bare monoclinic HfO2(-111), I atom (in I3Ti; bonded to Ti, and to Hf of the surface) of reacted TiI4 (split into I3Ti (on Hf and O) and I (on Hf)), coverage 0.76 per nm²; r2SCAN ΔSCF on r2SCAN+rVV10 geometries (remark: not checked against measurements; other products may be lower); core-level I 3d5/2 binding-energy shift (relative to I bonded to Ti in gaseous titanium tetraiodide): -1.38 eV; initial-state part of the I 3d5/2 shift (relative to I bonded to Ti in gaseous titanium tetraiodide): -0.41 eV; final-state (screening) part of the I 3d5/2 shift (relative to I bonded to Ti in gaseous titanium tetraiodide): -0.97 eV
(111)-oriented bixbyite In2O3 with a bare surface, I atom (bonded to 2 In of the surface) of reacted SiH2I2 (split into H2ISi (on O) and I (on In)), at a coverage of 0.56/nm²; PBEsol ΔSCF on r2SCAN+rVV10 geometries (remark: not checked against measurements; other products may be lower); I 3d5/2 BE shift (reference: I attached to Si in SiH2I2 vapor): -2.03 eV
clean TiN(100), I atom (bonded to Ti of the surface) of the adsorbed product of the step SiH2I2 → SiH2I* + I*, at a coverage of 0.86/nm²; RPBE ΔSCF on r2SCAN+rVV10 geometries (remark: not checked against measurements; the program warned about the relaxation's electronic state; the product may have lower forms); ΔBE(I 3d5/2) vs. I bonded to Si in SiH2I2(g) (adsorbate-free surface work function Φ added): -4.94 eV
bare CoSi2(111), ending in a Si-Co-Si trilayer, I atom (in HfI3; bonded to Hf, and to Si of the surface; one of 2 alike) of reacted HfI4 (split into HfI3 (on Co and Si) and I (on Co and Si)), coverage 0.91 per nm²; RPBE ΔSCF on r2SCAN+rVV10 geometries (remark: not checked against measurements; other products may be lower); ΔBE(I 3d5/2) vs. I bonded to Hf in HfI4(g) (adsorbate-free surface work function Φ added): -1.87 eV
p(2×2) asymmetric-dimer reconstruction of clean Ge(100), I atom (bonded to Hf) of intact adsorbed HfI4, at a coverage of 0.78/nm²; HSE06 ΔSCF on r2SCAN+rVV10 geometries (remark: not checked against measurements; less sure, as electrons probably drifted into a level that the hole pulls down; a charge-transfer final state, so the main line may lie higher); I 3d5/2 BE shift (reference: I attached to Hf in HfI4 vapor): -1.79 eV
pristine (-111) facet of m-ZrO2, I atom (bonded to Hf, and to Zr of the surface; I-Hf 2.93 Å, I-surface Zr 3.20 Å) of intact adsorbed HfI4, at a coverage of 0.75/nm²; r2SCAN ΔSCF on r2SCAN+rVV10 geometries (remark: not checked against measurements); I 3d5/2 BE shift (reference: I attached to Hf in HfI4 vapor): -2.31 eV; ΔBE_initial(I 3d5/2) vs. I bonded to Hf in HfI4(g): -1.23 eV; I 3d5/2 BE shift due to final-state effects, referenced to I bound to Hf in HfI4 vapor: -1.08 eV
β-Ga2O3 (010) surface without adsorbates, I atom (bonded to Ga of the surface) of reacted SiH2I2 (split into SiH2 (on O) and 2 × I (on Ga)), at a coverage of 0.73/nm²; r2SCAN ΔSCF on r2SCAN+rVV10 geometries (remark: not checked against measurements; the surface is metastable, as it has a lower form; other products may be lower); I 3d5/2 BE shift (reference: I attached to Si in SiH2I2 vapor): -1.57 eV; ΔBE_initial(I 3d5/2) vs. I bonded to Si in SiH2I2(g): -0.33 eV; I 3d5/2 BE shift due to final-state effects, referenced to I bound to Si in SiH2I2 vapor: -1.24 eV
structurally distorted (100)-oriented cubic TaN with a bare surface, I atom (bonded to 2 Ta of the surface) of reacted HI (split into I (on Ta) and H (on Ta)), at a coverage of 0.65/nm²; r2SCAN ΔSCF on r2SCAN+rVV10 geometries (remark: not checked against measurements; the thin slab distorts; the surface is metastable, as it has a lower form; the slab is probably too thin, so it may be 0.4 eV off; other products may be lower); ΔBE(I 3d5/2) vs. I bonded to H in HI(g) (adsorbate-free surface work function Φ added): -4.47 eV; I 3d5/2 BE shift, initial-state part (adsorbate-free surface WF added, reference: I bonded to H in gas-phase HI): -1.30 eV; electronic relaxation part of the work-function-corrected iodine 3d5/2 XPS shift vs. I attached to H in HI vapour (Φ of the adsorbate-free surface added): -3.17 eV
fluorinated anatase TiO2(101), with 5.2 terminal F and 5.2 bridging F per nm², I atom (bonded to Ti of the surface) of reacted SiH2I2 (split into FH2ISi (with F from the slab, with no bond to the surface) and I (on Ti)), at a coverage of 0.86/nm²; HSE06 ΔSCF on r2SCAN+rVV10 geometries (remark: not checked against measurements; other products may be lower); I 3d5/2 BE shift (reference: I attached to Si in SiH2I2 vapor): -0.88 eV